ordered TiSe1.5S1.5 [Pm] / r²SCAN+rVV10 / bulk modulus K 39 GPa
ScTi2N2 [C2/m] / DFT (r2SCAN) / bulk modulus K 188 GPa